Al2TaC2 (space group C2/m, no. 12), Immm configuration by r2SCAN meta-GGA => density 7.253 g/cm³, mean distance to the nearest neighbour 2.054 Å
C3IN (space group P21/m) by HSE06+D3 => density 2.542 g/cm³, mean distance to the nearest neighbour 1.343 Å, lattice constant a 5.550 Å, lattice constant b 6.836 Å, lattice constant c 6.108 Å, β of the conventional cell 93.87 °